Computed values

With r2SCAN, we obtain for an interstitial Mo atom in 4H-SiC (space group P6$_3$mc, hexagonal) (most favourable atomic arrangement for each defect charge) (remark: the spin is unsure; not checked against measurements) a relaxation volume of the defect with charge +2, electron chemical potential at the VBM of 15.2 Å³, a charge-state +2 relaxation volume, Fermi level pinned to the conduction band edge of 15.9 Å³, a strain derivative of the defect formation energy, dE_f/dε, for biaxial tension in the (001) plane, q = +2, E$_F$ at the VBM of -539 meV/%, a rate of change of the formation energy with uniaxial-stress tensile strain along [100], q = +2, Fermi energy at the valence band edge, lowest value over orientations of -242 meV/% and a maximum strain derivative of the defect formation energy over orientations, uniaxial tension along [100], charge state +2, Fermi level at the VBM of -202 meV/%.
Calculations on N on O's site in monoclinic ZrO2 (space group P21/c) (in its lowest form at each charge) with r2SCAN (remark: not checked against measurements) yield a relaxation volume of the defect with charge -1, electron chemical potential at the VBM of 3.4 Å³, a charge-state -1 relaxation volume, Fermi level pinned to the conduction band edge of 3.3 Å³, a strain derivative of the defect formation energy, dE_f/dε, for biaxial tension in the (001) plane, q = -1, E$_F$ at the VBM of -60 meV/% and a dE_f/dε (uniaxial stress ∥ [100], tensile ε > 0, q = -1, E$_F$ = E$_{VBM}$) of -57 meV/%.
With r2SCAN, we obtain for P interstitial migration in W (space group Im$\bar{3}$m, cubic) (at the top of the highest barrier on the 3D diffusion pathway, 6 W neighboring P) (remark: rough, from a coarse k-mesh) a trace of the relaxation volume tensor of 19.3 Å³.
With r2SCAN, we obtain for an interstitial Mg atom in cubic GaAs (in the lowest-energy configuration along its migration path) (remark: a rival form or path lies close; this method missed its lab check) a relaxation volume of the defect with charge +2, electron chemical potential at the VBM of 21.6 Å³ and a charge-state +2 relaxation volume, Fermi level pinned to the conduction band edge of 57.1 Å³.